Computed values

Within DFT-PBEsol, N at the Σ5 (210)[001] symmetric tilt grain boundary in bcc W (solute concentration per unit boundary area: 1.11 nm⁻²) (remark: the same calculation in r2SCAN missed its lab check) is found to have a segregation energy from its most stable site in bulk W (negative if bound) (most stable site) of -2.84 eV.